An O atom (bonded to 3 Ga at 1.78 to 2.27 Å) in Ga2O3 in the amorphous state (melt-quench model no. 1, without defects) was studied in HSE06 on r2SCAN geometries (remark: such values missed their lab check; a learned potential made the glass; the sign means little, as η is near 1), where its ¹⁷O quadrupolar coupling constant C_Q equals 6.07 MHz.
Within LAK on r2SCAN geometries, an O atom (bonded to 2 Ga and 1 Zn; to 1 In and 2 Ga without the defect; 3.66 Å from the defect) at interstitial H (charge -1; as a hydroxyl; nearest metals Zn at 2.4 Å, Zn at 2.4 Å, In at 2.6 Å, Zn at 2.7 Å and Zn at 2.7 Å) in a-In–Ga–Zn–O with cation ratio In:Ga:Zn = 1:3:6 (remark: such values missed their lab check; a learned potential made the glass; metals trap two of the electrons, and in HSE06 such forms are almost never as stable as charge +1) is found to have a ¹⁷O quadrupolar coupling constant C_Q of 4.58 MHz.
An O atom (bonded to 3 In and 1 Ga at 1.91 to 2.22 Å) in a-In–Ga–Zn–O with cation ratio In:Ga:Zn = 2:1:1 (melt-quench model no. 4, without defects) was studied in r2SCAN with semicore states (remark: such values missed their lab check; a learned potential made the glass), where its ¹⁷O quadrupolar coupling constant C_Q equals 3.67 MHz.
An O atom (bonded to 1 In and 3 Ga; 3.96 Å from the defect) at interstitial H (charge +1; as a hydroxyl; nearest metals Ga at 2.4 Å, Ga at 2.5 Å, In at 2.6 Å, In at 2.9 Å and In at 3.1 Å) in a-InGaO (In:Ga = 1:2) was studied in DFT (r2SCAN) (remark: such values missed their lab check; a learned potential made the glass), where its ¹⁷O quadrupolar coupling constant C_Q equals 4.87 MHz and its asymmetry parameter η of the electric field gradient tensor equals 0.07.
Within HSE06 on r2SCAN geometries, an O atom (bonded to 2 In and 1 Ga at 1.90 to 2.11 Å) in a-In–Ga–Zn–O with cation ratio In:Ga:Zn = 2:1:2 (melt-quench model no. 2, without defects) (remark: such values missed their lab check; a learned potential made the glass) is found to have a ¹⁷O quadrupolar coupling constant C_Q of 5.37 MHz.
Within DFT (r2SCAN), an O atom (of a hydroxyl; neighbours Zn at 2.01 Å (which has 4 O), Zn at 2.03 Å (4 O), In at 2.19 Å (6 O); H at 1.004 Å; 1.0 Å from the defect) at interstitial H (charge +1; as a hydroxyl; nearest metals Zn at 2.4 Å, Zn at 2.4 Å, In at 2.6 Å, Zn at 2.7 Å and In at 2.9 Å) in amorphous InGaZnO4 cooled from the melt at 3 K/ps (remark: such values missed their lab check; a learned potential made the glass) is found to have a ¹⁷O quadrupolar coupling constant C_Q of -4.14 MHz and an asymmetry parameter η of the electric field gradient tensor of 0.57.
An O atom (bonded to 3 In at 2.09 to 2.18 Å) in a-In–Ga–Zn–O with cation ratio In:Ga:Zn = 10:1:1 (melt-quench model no. 1, without defects) was studied in LAK on r2SCAN geometries (remark: such values missed their lab check; a learned potential made the glass), where its ¹⁷O quadrupolar coupling constant C_Q equals 4.26 MHz.
Within LAK on r2SCAN geometries, an O atom (bonded to 3 In; 3.22 Å from the defect) at interstitial H (charge -1; as H on metal; nearest metals In at 1.9 Å, In at 1.9 Å, Zn at 3.5 Å, Zn at 3.5 Å and In at 3.6 Å) in amorphous In-Ga-Zn oxide (In:Ga:Zn = 4:2:3) (remark: such values missed their lab check; a learned potential made the glass; usually not the lowest form at this charge; includes a lasting rearrangement of the glass) is found to have a ¹⁷O quadrupolar coupling constant C_Q of 4.87 MHz.
An O atom (bonded to 4 Zn; 3.47 Å from the defect) at interstitial H (charge +1; as a hydroxyl; nearest metals Zn at 2.4 Å, Zn at 2.5 Å, Zn at 2.6 Å, Zn at 2.6 Å and Zn at 2.7 Å) in a-InZnO (In:Zn = 1:5) was studied in DFT (r2SCAN) (remark: such values missed their lab check; a learned potential made the glass; includes a lasting rearrangement of the glass; the sign means little, as η is near 1), where its ¹⁷O quadrupolar coupling constant C_Q equals -0.92 MHz and its asymmetry parameter η of the electric field gradient tensor equals 1.
An O atom (bonded to 1 In and 3 Zn; 3.45 Å from the defect) at an O vacancy (charge +2; the missing O was bonded to 1 In and 3 Zn; nearest metals In at 2.3 Å, Zn at 2.4 Å, Zn at 2.5 Å, Zn at 2.7 Å and Zn at 3.3 Å) in a-InZnO (In:Zn = 1:2) was studied in DFT (r2SCAN) (remark: such values missed their lab check; a learned potential made the glass), where its ¹⁷O quadrupolar coupling constant C_Q equals -1.44 MHz and its asymmetry parameter η of the electric field gradient tensor equals 0.62.
An O atom (bonded to 3 In and 1 Zn; 2.85 Å from the defect) at an O vacancy holding two H (charge 0; as two H on metals; the missing O was bonded to 4 In and 1 Zn; nearest metals Zn at 1.7 Å, In at 2.4 Å, In at 2.6 Å, In at 2.7 Å and In at 2.7 Å) in a-InZnO (In:Zn = 5:1) was studied in LAK on r2SCAN geometries (remark: such values missed their lab check; a learned potential made the glass; the sign means little, as η is near 1), where its ¹⁷O quadrupolar coupling constant C_Q equals 1.99 MHz.
Within HSE06 on r2SCAN geometries, an O atom (bonded to 3 In and 1 Ga; 2.35 Å from the defect) at interstitial H (charge -1; as H on metal; nearest metals In at 1.8 Å, Ga at 2.2 Å, Zn at 2.3 Å, In at 3.1 Å and In at 3.3 Å) in amorphous In-Ga-Zn oxide (In:Ga:Zn = 3:1:2) (remark: such values missed their lab check; a learned potential made the glass; usually not the lowest form at this charge) is found to have a ¹⁷O quadrupolar coupling constant C_Q of -3.79 MHz.